DFT results

compound; symmetry; case; theory; remark; result
alpha-Al2O3; R-3c; vacancy of O next to interstitial H, charge 0, spin 1/2, about C1 symmetry, nucleus: O with 4 Al at 1.82 to 2.00 Å, 4.52 Å from the atom with the most spin; HSE06 hybrid DFT; this charge is never the stable one; "smallest-magnitude principal value of the ¹⁷O hyperfine tensor -39.0 MHz; ¹⁷O principal hyperfine coupling constant (middle by magnitude) -39.1 MHz; ¹⁷O A-tensor eigenvalue of largest magnitude -51.6 MHz; core spin-polarisation contribution to A_iso(¹⁷O) 2.62 MHz"
Y5Ge3; P63/mcm; r2SCAN structure; LAK; -; "ρλ along the a axis at constant λ 50.3 ×10⁻¹⁶ Ω m²; ρλ along the c axis at constant λ 33.9 ×10⁻¹⁶ Ω m²; ρλ (constant λ, from direction-averaged σ) 43.3 ×10⁻¹⁶ Ω m²"
gaseous BH(NH3); -; name: amminehydridoboron; CCSD(T)//ωB97X-D3(BJ); "not checked against measurements; the ion is at best metastable"; anion VDE (anion is a weakly bound complex of fragments) 0.38 eV
amorphous SiO₂ bearing 4.1 OH groups per square nanometer; -; "N atom (in C12H34N4Zr; bonded to 2 C and Zr; one of 2 alike) of reacted Zr(NEtMe)4 (turned into C12H34N4Zr (with H2 from the slab, on O)), adsorbate coverage of 0.69 per nm²"; r2SCAN ΔSCF on r2SCAN+rVV10 geometries; "its lab check passed, but had no case like this; one small patch, and a learned potential made the glass; the surface is metastable, as it has a lower form; other products may be lower"; binding energy Eb of the nitrogen 1s level with respect to the vacuum level of the surface without adsorbates (calibrated to one measured line) 403.81 eV
zinc-blende GaAs; -; point defect K_Ga, net charge -2, off-centre K in the optimised geometry; HSE06 hybrid DFT; from a small supercell, whose images affect the defect strongly; "minimum potassium–arsenic separation within the combined coordination environment of K and its starting site 2.87 Å; K–As distance for the 2nd to 4th nearest As atoms among the neighbors of K and of its initial site 2.91 Å"
amorphous Ta2O5 with 4.7 OH per nm²; -; "reaction [C2H3O2]* + MoCl5 → Cl* + [C2H3O2]MoCl4* at a full inhibitor layer of acetic acid (bound by AcOH + OH* → C2H3O2* + H2O; 3.9 per nm²), 1.27 nm² cell"; rev-vdW-DF2//r2SCAN+rVV10; "not checked against measurements; in the adsorbed product the ligand only bridges to the surface; one patch of a glass that a learned potential made; other bonds change too; the slab has a lower form"; E(adsorbed products) − E(separated reactants) -1.33 eV
H-covered Si(001)-2×1, with one Ge atom just under the site; -; "reaction SiH4(g) + H* → SiH3* + H2(g) (exchange with a surface group; the molecule's Si atom gives one of its own H atoms to the leaving group, and takes the surface's) at a surface Si atom, 2.36 nm² cell"; r2SCAN+rVV10; -; "zero-point vibrational energy (ZPVE) correction to the barrier height, measured from the adsorbed state -0.13 eV; ΔZPE of the transition state relative to the separated reactants -0.09 eV; ZPE correction to the adsorption energy of the unreacted adsorbed state 0.04 eV; zero-point energy correction to the reaction energy from the separated reactants to the separated products -0.10 eV"
gaseous SiH2(OEt); -; name: ethoxodihydridosilicon; r2SCAN-D4//ωB97X-D3(BJ); not checked against measurements; "vertical ionization potential 8.03 eV; first adiabatic ionization energy 7.03 eV; electron affinity at the fixed neutral geometry 0.44 eV; EA_ad 1.16 eV; anion vertical detachment energy 1.84 eV"